Task: estimate the DFT-r2SCAN result for RbNaZnTe<sub>2</sub> in C2/m.
Answer: high-frequency dielectric constant 4.28

Q: What does DFT-r2SCAN give for Sr<sub>2</sub>AsI in R-3m?
A: The high-frequency dielectric constant is 5.35.

Task: estimate the DFT-r2SCAN result for TlAgTe in Pnma.
Answer: high-frequency dielectric constant 15.33

Task: estimate the DFT-r2SCAN result for Ca<sub>2</sub>AlAsO<sub>6</sub> in P2<sub>1</sub>/c.
Answer: high-frequency dielectric constant 3.70, lowest zone-center optical phonon frequency 135 cm^-1, maximum phonon frequency ω<sub>max</sub> at Γ (with NAC) 814 cm^-1 and average frequency of the IR-active modes 272 cm^-1

Q: What does DFT-r2SCAN give for Sc2CBr2 in R-3m?
A: The high-frequency dielectric constant is 7.25.

Q: What does DFT-r2SCAN give for Mg6SbPN2 in P4/mmm?
A: The high-frequency dielectric constant is 9.08, the lowest zone-center optical phonon frequency is 130 cm^-1, the maximum phonon frequency ω<sub>max</sub> at Γ (with NAC) is 615 cm^-1 and the average frequency of the IR-active modes is 152 cm^-1.

Q: What does DFT-r2SCAN give for Na<sub>3</sub>ScBr<sub>6</sub> in P-31c?
A: The high-frequency dielectric constant is 2.98, the min. optical phonon freq. is 32 cm^-1, the maximum phonon frequency ω<sub>max</sub> at Γ (with NAC) is 287 cm^-1, the largest principal refractive index is 1.74 and the largest principal Born effective charge of Sc is 3.46 e.

Q: What does DFT-r2SCAN give for PbHfO<sub>3</sub> in Ima2?
A: The high-frequency dielectric constant is 5.48, the lowest zone-center optical phonon frequency is -13 cm^-1 and the maximum phonon frequency ω<sub>max</sub> at Γ (with NAC) is 804 cm^-1.